DFT results

crystal & case & theory & remark & harmonic vibrational frequency [cm-1] \\
\hline
α-cristobalite SiO2(101) with 4.9 single silanols per nm² & band of the Si-O stretch of OH bonded to Si (the higher in wavenumber of 2 such; one mode per cell) at the reacting site after the step O-H* + Hf(MeCp)2Me(OMe) → O-Hf(MeCp)Me(OMe)* + MeCpH, 1.6 nm² cell & DFT (PBEsol) & such values missed their lab check in r2SCAN+rVV10; the product may have lower forms & 944 \\